When CH3CHOH adsorbed on the Rh(111) surface with 1.9 preadsorbed acetylacetonate ligands per nm² (1.57 nm² cell, acac: acetylacetonate) is calculated with rev-vdW-DF2 (remark: this method missed its lab check on clean surfaces; the clean surface's cell may differ in width), the ΔE_ads relative to the clean surface (positive = weaker adsorption) is 0.10 eV. We ran r²SCAN+rVV10//rev-vdW-DF2 on HCOOH adsorbed on Mo(321) already carrying 3.0 (CH3)3CN adsorbates per square nanometre (1.67 nm² cell) (remark: the same calculation in rev-vdW-DF2 missed its lab check on clean surfaces; the layer rearranges into a lower form than its reference; the search may have missed a lower arrangement of the layer; the clean surface's cell may differ in width) and found that its ΔE_ads relative to the clean surface (positive = weaker adsorption) is 0.36 eV. When SiH2Cl adsorbed on Si-terminated CoSi2(111) precovered with 2.7 Me-amd per nm² (1.49 nm² cell, Me-amd: N,N'-dimethylacetamidinate) is calculated with optB88-vdW//rev-vdW-DF2 (remark: the same calculation in rev-vdW-DF2 missed its lab check on clean surfaces; the layer has a lower arrangement that the search missed; the clean surface's cell may differ in width), the ΔE_ads relative to the clean surface (positive = weaker adsorption) is -0.61 eV. We ran r²SCAN+rVV10//rev-vdW-DF2 on adsorbed HCOO on the iridium (211) surface already bearing 1.6 methylcyclopentadienyl groups per square nanometer (1.82 nm² cell) (remark: the same calculation in rev-vdW-DF2 missed its lab check on clean surfaces; the clean surface's cell may differ in width) and found that its ΔE_ads relative to the clean surface (positive = weaker adsorption) is -0.01 eV. We ran rev-vdW-DF2 on (CH3)3CNH2 adsorbed on Ru(0001) precovered with 2.9 tmm per nm² (1.02 nm² cell, tmm: trimethylenemethane) (remark: this method missed its lab check on clean surfaces; it binds differently on the clean surface) and found that its ΔE_ads relative to the clean surface (positive = weaker adsorption) is 1.05 eV.